First-principles data

Within PBE+D4, a Mg5SSe3Te(100) slab (#44) (thickness t = 8.6 Å) is found to have a conduction band minimum below the vacuum level of 3.4 eV. an Ag2CoSn(100) slab (#129) (thickness t = 6.1 Å) was studied in PBEsol, where its work function φ equals 4.4 eV.